{"formula": "In2TeS", "sg": "Pmn21", "case": "+1% uniaxial strain along [001]", "xc": "PBEsol", "remark": "doubtful: it relaxed to a cell whose proportions differ from the given one's by over 8%", "lowest optical phonon at the zone centre (negative if imaginary) [cm⁻¹]": 32.95, "mean electronic relative permittivity": 15.39, "long-wavelength refractive index (mean over directions)": 3.923}
{"formula": "ZnTe", "sg": "P6422", "case": "-2.4% biaxial strain in the (11-20) plane", "xc": "BEEF-vdW", "lowest optical phonon at the zone centre (negative if imaginary) [cm⁻¹]": 10.49}